Calculated properties

Formula, System, Theory, Remark, Result
amorphous In-Ga-Zn oxide (In:Ga:Zn = 4:1:1), "In atom (neighbours O at 2.10, 2.12, 2.14, 2.22, 2.26 and 2.28 Å; nearest metal Ga at 2.93 Å; 4.94 Å from the defect) at an O vacancy (charge +1; the missing O was bonded to 3 In and 1 Zn; nearest metals In at 2.0 Å, In at 2.3 Å, Zn at 2.4 Å, In at 2.4 Å and Zn at 3.2 Å)", DFT-r2SCAN, not checked against measurements; a learned potential made the glass; it may ionize in a larger cell; this method's Ga and In couplings were 30 to 70% too small in two measured radicals; the isotropic part lacks core polarization; this form is never the stable one in HSE06, ¹¹⁵In isotropic hyperfine coupling constant 98.0 MHz; smallest-magnitude eigenvalue of the In-115 hyperfine matrix 96.0 MHz; ¹¹⁵In HFCC (intermediate-magnitude principal component) 96.0 MHz; largest-magnitude eigenvalue of the In-115 hyperfine matrix 103 MHz
isolated Al⁰–Br⁰ atom pair, most stable electronic state found within the spin-unrestricted approach, scalar-relativistic r2SCAN, -, ⟨S**2⟩ at r = 1.8 Å 0.00; ⟨S**2⟩ at r = 2 Å 0.00
isolated Fe⁰–Ni⁰ atom pair, "lowest state identified, atoms colliding head-on, vs. initial relative kinetic energy", scalar-relativistic MP2, "not checked against measurements; far from CCSD(T), as second order isn't enough", closest-approach distance at 10 eV 1.334 angstrom; closest-approach distance at 30 eV 1.129 angstrom
Sb substituting for one Ir atom at a depth of 4.4 Å in Ir(111), -, rev-vdW-DF2, -, Sb height above the topmost atoms of the clean surface -4.38 angstrom; Sb displacement from the ideal lattice site 0.02 angstrom; nearest Sb–Ir separation 2.76 angstrom; atoms-in-molecules (AIM) charge of antimony 0.95 e; maximum host-atom displacement 0.10 angstrom